At the transition-state theory on HSE06-D3(BJ)//r2SCAN+rVV10 level, H2O adsorbed on a full inhibitor layer of trimethoxy(propyl)silane (bound by Si(nPr)(OMe)3 + H* → SiC5H13O2* + CH4O; 2.8 per nm²) on amorphous SiO₂ with 4.1×10¹⁴ OH/cm² (1.45 nm² supercell) (remark: r2SCAN+rVV10 missed its lab check on layers' densities and losses; one patch of a glass that a learned potential made; the slab has a lower form) shows a log10 of the rate constant of molecular desorption in s⁻¹ (150 °C) of 12.8.
At the transition-state theory on rev-vdW-DF2//r2SCAN+rVV10 level, (benzene)(1,3-cyclohexadiene)ruthenium adsorbed on a full inhibitor layer of acetylacetone (enol) (bound by Hacac + NH2* → C5H7O2* + NH3; 3.4 per nm²) on amorphous Si₃N₄, surface groups: 4.3 NH₂/nm² + 4.3 NH/nm² (1.16 nm² supercell) (remark: not checked against measurements; one patch of a glass that a learned potential made; the slab has a lower form; with estimated vibrations) shows a log10 of the rate constant of molecular desorption in s⁻¹ (150 °C) of 12.8.